Simulation summary

MgCdS2 [Pmn21] / r2SCAN+rVV10 / lattice contribution to the thermal conductivity at 300 K, maximized over direction (Boltzmann equation, r2SCAN functional) 9.76 W m-1 K-1
kesterite SnZnCuAgSe₄ / r²SCAN / lattice contribution to the thermal conductivity at 300 K, maximized over direction (Boltzmann equation, r2SCAN functional) 2.17 W m-1 K-1 / lattice thermal conductivity enhancement on isotopic purification at 300 K (r2SCAN) 0.6 %
Mg2HgCdSe4 [I-42m] / r2SCAN+rVV10 / lattice contribution to the thermal conductivity at 300 K, maximized over direction (Boltzmann equation, r2SCAN functional) 2.22 W m-1 K-1 / r²SCAN+vdW ratio κph(50 nm grains)/κph(bulk) at 300 K 59.8 %
4H-ZnS / r²SCAN / lattice contribution to the thermal conductivity at 300 K, maximized over direction (Boltzmann equation, r2SCAN functional) 31.35 W m-1 K-1